We ran r2SCAN meta-GGA on a Mo_i center in Mo5Si3 (molybdenum silicide) [I4/mcm] (in an open site, not as a dumbbell, lowest such form found) and found that its defect relaxation volume (128-site supercell) is 24.3 Å³ and its Bader charge on the interstitial Mo atom is -0.35 e.
When CCHCHCHC* → CHCHCHC* + C* on O/Ru(0001) (O precoverage = 9.8 nm⁻²) (1.02 nm² cell) is calculated with RPBE//rev-vdW-DF2 (remark: not checked against measurements), the reaction energy at infinite separation of the adsorbed species is 1.90 eV.
When migration of the silicon interstitial in Ti [P6_3/mmc] is calculated with RPBE on r2SCAN geometries (remark: not checked against measurements; activation energies built on it missed their lab check), the migration energy for three-dimensional diffusion is 0.28 eV.
When an O_i center in ordered Hf0.5Zr0.5O2 [Pc] (polar orthorhombic phase, Hf and Zr in alternate (001) planes, charge -2) is calculated with r2SCAN meta-GGA (remark: such values missed their lab check), the initial-state shift in O 1s core-electron binding energy (ΔCEBE) from its perfect-crystal value, for a single atom 2.7 Å from the defect center is -0.13 eV, the initial-state O 1s core-level binding-energy shift relative to the perfect crystal (single atom 2.8 Å from the defect center, lower value of the 2 inequivalent sites at that distance) is -0.27 eV, the initial-state ΔEB(O 1s) w.r.t. perfect crystal (one atom at r = 2.8 Å from defect center, higher-valued of 2 site types at this r) is -0.10 eV, the initial-state shift in O 1s core-electron binding energy (ΔCEBE) from its perfect-crystal value, for a single atom 3.3 Å from the defect center is -0.24 eV, the initial-state shift in O 1s core-electron binding energy (ΔCEBE) from its perfect-crystal value, for a single atom 4.0 Å from the defect center is -0.61 eV and the initial-state shift in O 1s core-electron binding energy (ΔCEBE) from its perfect-crystal value, for a single atom 4.2 Å from the defect center is -0.42 eV.
When the reaction Ti(N(CH3)2)2* + H* → Ti(N(CH3)2)* + HN(CH3)2* on Si-terminated TiSi(210) (axes b < c < a) is calculated with rev-vdW-DF2 (remark: this method puts whole depositions too far uphill), the reaction energy at infinite separation of the adsorbed species is 0.70 eV.
We ran transition-state theory on rev-vdW-DF2//r2SCAN+rVV10 on the reaction [C5H7O2]* + Mo(CO)6 → [C5H7O2]Mo(CO)5* + CO at a full inhibitor layer of acetylacetone (enol) (bound by Hacac + OH* → C5H7O2* + H2O; 3.6 per nm²) on amorphous Al2O3 with 7.2×10¹⁴ OH/cm² (1.11 nm² cell, gas at 10 Pa) (remark: not checked against measurements; one patch of a glass that a learned potential made; the slab has a lower form; with estimated vibrations) and found that its Arrhenius activation energy at 250 °C, relative to the adsorbed state is 1.21 eV, its lg(k/s⁻¹) for the reaction starting from the adsorbed state, 250 °C is 1.2, its log10 of the backward rate constant (s⁻¹) at 250 °C is 9.5 and its log10 of the reactive sticking coefficient at 250 °C is -12.8.
When the ligand exchange [Au(H2O)4]³⁺ + Br⁻ → [AuBr(H2O)3]²⁺ + H2O in water is calculated with r2SCAN-D4/SMD//B3LYP-D4 with no outer waters (remark: the same calculation in ωB97M-V/SMD missed its lab check; the method's mean absolute error on like measurements is 8.8 log units), the lg K for complex formation at 25 °C is 27.5.
We ran LAK on MnP-type PdSi [Pnma] (r2SCAN structure, axes b < a < c) and found that its ⟨vF⟩ is 8.48 ×10⁵ m/s.
When an extra Ru atom in amorphous TiSi (relaxed from the largest voids, mean over sites) is calculated with PBEsol on r2SCAN geometries (remark: the same calculation in r2SCAN missed its lab check; a learned potential made the glass; a lower path may be missing; single hops understate the barrier to diffusion), the activation energy of the lowest-barrier elementary jump is 1.58 eV and the solution energy at the saddle point of the lowest-barrier hop, relative to bulk Ru is 0.61 eV.
We ran DFT-LDA on rutile-type TiO2 with 1 substitutional Sr on the Ti sublattice and 2 interstitial H per 16-formula-unit cell (lowest arrangement found, stress-free, space group P1, the ideal rutile cell's axes a ≤ b) (remark: not checked against measurements; the rutile cell can't hold a distortion that may lower it) and found that its length of lattice vector a is 4.518 Å, its lattice parameter b is 4.679 Å, its c lattice parameter is 2.979 Å, its formula unit volume Vfu is 31.48 Å³ and its maximum deviation of the cell angles from 90° is 1.5 °.
When the reaction HfCp2Cl2 → Hf(C5H5)2Cl* + Cl* (opening one of the surface's Si-Si bonds; HfCp2Cl2 = dichlorobis(cyclopentadienyl)hafnium) on Si(100)-(2×1), with one H on each dimer atom (1.18 nm² cell) is calculated with optB88-vdW//r2SCAN+rVV10 (remark: r2SCAN+rVV10 missed its lab check on barriers; a lower path may exist; the saddle may be that of another motion), the transition-state energy relative to the adsorbed state is 2.10 eV and the transition-state energy referenced to the reactants at infinite separation is 1.36 eV.
We ran RPBE//rev-vdW-DF2 on SiF2N(CH3)2 adsorbate on TaSi2(10-12), Si-terminated (remark: the same calculation in rev-vdW-DF2 missed its lab check) and found that its formation energy relative to CH4(g), NH3(g), SiH4(g), HF(g) and H2(g) is -0.92 eV.
When an otherwise bare In2O3(111) slab in the bixbyite structure carrying 10.1 adsorbed HF per nm² (1.78 nm² cell) is calculated with r2SCAN+rVV10 (remark: a rebuilt layer, which a real surface needn't reach), the average Bader charge, before surface modification, on surface O atoms that receive 1 added H is -1.24 e, the ⟨q_Bader⟩ after modification, surface O coordinated by 1 added H is -1.26 e, the ⟨d(O–In)⟩ of the intact back bonds before modification for surface O bonded to 1 of the added H atoms is 2.133 Å and the ⟨d(O–In)⟩ of the intact back bonds after modification for surface O bonded to 1 of the added H atoms is 2.234 Å.
When one H2 molecule in amorphous TiO2 network (at one cell's bottleneck, in a ring of 5 Ti and 5 O atoms, centred 1.11 Å from the nearest atom of the undisturbed glass, closest contact H to O 1.98 Å) is calculated with transition-state theory on r2SCAN+rVV10 (remark: not checked against measurements; a learned potential made the glass; for the intact gas, which may also react with the glass; uncertain by an order of magnitude or more; a real film may be far more permeable), the common logarithm of that cell's permeation coefficient in mol/(m s Pa) for a dilute gas at 25 °C is -40.0, the common logarithm of that cell's permeation coefficient in mol/(m s Pa) for a dilute gas at 200 °C is -30.2 and the common logarithm of that cell's permeation coefficient in mol/(m s Pa) for a dilute gas at 400 °C is -25.3.
We ran r2SCAN+rVV10//rev-vdW-DF2 on SiCl3CH3 adsorbed on Si-terminated CoSi2(111) (remark: the same calculation in rev-vdW-DF2 missed its lab check on binding energies) and found that its Gibbs adsorption energy within the harmonic approximation at 200 °C and 10 Pa is 0.78 eV, its Gibbs adsorption energy within the harmonic approximation at 300 °C and 10 Pa is 1.02 eV and its Gibbs adsorption energy within the harmonic approximation at 400 °C and 10 Pa is 1.25 eV.
When an O atom (neighbours Ga at 1.80 Å (which has 4 O), In at 2.05 Å (5 O), Zn at 2.18 Å (5 O); 2.7 Å from the defect) at interstitial H (charge -1; as H on metal; nearest metals Zn at 1.6 Å, Ga at 1.8 Å, Zn at 2.8 Å, Zn at 2.9 Å and Ga at 2.9 Å) in amorphous In-Ga-Zn oxide (In:Ga:Zn = 1:3:2) is calculated with HSE06 on r2SCAN geometries (remark: such values missed their lab check; a learned potential made the glass; usually not the lowest form at this charge), the oxygen-17 quadrupolar coupling C_Q is 5.42 MHz and the EFG asymmetry parameter η is 0.57.
We ran B2GP-PLYP-D3(BJ)//ωB97X-D3(BJ) on gaseous MoH2Cl2 (name: dichlorodihydridomolybdenum) (remark: not checked against measurements; a ground state's spin is unsure) and found that its adiabatic ionization energy (rearranged cation) is 8.68 eV.
When the gas-phase dissociative ionization e⁻ + c-C5HF7 → C5F7 (SMILES FC1=[C]C(F)(F)C(F)(F)C1(F)F) + H⁺ + 2 e⁻ (parent molecule: 1,3,3,4,4,5,5-heptafluorocyclopentene) is calculated with PBE0-D3(BJ)//ωB97X-D3(BJ), the reaction threshold energy from thermochemistry at 0 K is 18.58 eV.
When a Zn_Ga center in InGaZnO4 (indium gallium zinc oxide) [P2/m] (with its cations ordered, net spin 1 μB at charge 0 and 0 μB at charge -1) is calculated with HISS (remark: such barriers missed their lab check, and real ones can be far lower), the classical electron capture barrier at charge 0 from the configuration coordinate diagram is 0.46 eV, the activation barrier for capture of an electron at charge 0, Marcus model is 0.62 eV and the hole capture barrier from Marcus theory (initial charge state -1) is 0.00 eV.
When the reaction Al(C2H5)(Cp)* → Al(C2H5)* + (Cp)* on Al/Ni-terminated NiAl(110) is calculated with optB88-vdW//rev-vdW-DF2 (remark: this method puts whole depositions too far uphill), the reaction energy at infinite separation of the adsorbed species is 0.08 eV.
We ran r2SCAN-D4/SMD//B3LYP-D4 with no outer waters on the aqueous equilibrium [RuO2F2(H2O)] + HF ⇌ [RuOF3(OH)(H2O)] (remark: not checked against measurements, and ωB97M-V/SMD's mean absolute error on binding constants is 8.1 log units) and found that its log_10 K (25 °C) is -5.7.
When O interstitial at the asymmetric Σ27 (1 -4 1)/(-11 -4 5) grain boundary in fcc Rh (35.4° misorientation) (site ranked 2 of 146 from the most stable by a learned potential, 1.09 solute atoms per nm²) is calculated with RPBE (remark: not checked against measurements), the segregation energy vs. lowest-energy bulk site in Rh (E_seg < 0: bound) is -2.06 eV.
When a fully strained (unrelaxed in-plane) epitaxial Pd layer on Al(110) is calculated with rev-vdW-DF2 (remark: the same calculation in r2SCAN+rVV10 missed its lab check on wetting; includes a change of the substrate itself), the energy cost per film atom of growing monolayer 1 from strain-free bulk metal (negative when wetting is favoured) is -1.30 eV, the ΔE per atom for adding monolayer 2 from unstrained bulk metal is 0.08 eV, the difference in surface energy between the 1 ML-covered and clean substrate, film atoms referenced to the bulk metal is -1.80 J m-2, the Eb(1 ML) = (E_slab + N E_atom − EML/slab)/N is 5.33 eV and the burial energy per atom of the first monolayer, below the substrate's top layer is -0.05 eV.
We ran HSE06 on r2SCAN geometries on the Al vacancy at the threading mixed (a+c) dislocation in AlN [P63mc] (Burgers vector 1/3⟨11-23⟩, line along [0001], glide plane (1-100), lowest core structure found, one defect per 10.0 Å of line) (remark: the same calculation in r2SCAN missed its lab check in Si; the core shifts or is rebuilt, so it depends on the defects' spacing; may not be converged with the cell's size) and found that its defect–dislocation interaction energy at EF = Eg/2 above the VBM, attraction counted as positive, charge -1 at the core and -2 in bulk is 6.06 eV, its defect–dislocation binding energy for q = +1, positive for attraction is 7.35 eV, its defect–dislocation binding energy for q = 0, positive for attraction is 6.32 eV, its defect–dislocation binding energy for q = -1, positive for attraction is 6.51 eV and its defect–dislocation binding energy for q = -3, positive for attraction is 4.49 eV.